1. (010) β-Ag₂Te surface, 9.1 Å thick film: PET-MAD-S 1.6 (machine-learned potential) surface energy per unit area 0.23 J m-2
2. (010) AsIn₃NP surface [Cm], 4.0 Å thick film: r2SCAN meta-GGA surface energy per unit area 0.55 J m-2
3. CdIn4As4S [R3m], (11-20) surface, 4.3 Å film: DFT (PBE) surface energy per unit area 0.33 J m-2
4. tiemannite (HgSe), (110) slab, 11.1 Å thick film: DFT (PBEsol) (remark: doubtful: it includes the strain energy of another functional's geometry) surface energy per unit area 0.20 J m-2
5. NiCu5 [C2/m], (100) surface, 18.4 Å film: SevenNet-l3i5 (machine-learned potential) surface energy per unit area 1.24 J m-2
6. (112̄0) rhombohedral FLaO surface [R3̄m], 4.0 Å thick film: DFT (PBE) (remark: doubtful: it includes the strain energy of another functional's geometry) surface energy per unit area 0.67 J m-2
7. (100) ordered In₀.₆Ga₀.₄As surface [I4̄m2], 4.3 Å thick film: CHGNet 0.3.0 (machine-learned potential) surface energy per unit area 0.19 J m-2
8. (0001) CoNi₃ surface [P6₃/mmc], 4.0 Å thick film: DFT (PBEsol) surface energy per unit area 2.26 J m-2